{"formula": "EuGa2Br8", "sg": "C2/m", "xc": "HSE06 hybrid DFT", "calculated band gap [eV]": 2.6}
{"formula": "In2GeF6", "sg": "Fm-3m", "xc": "HSE06 hybrid DFT", "calculated band gap [eV]": 4.5}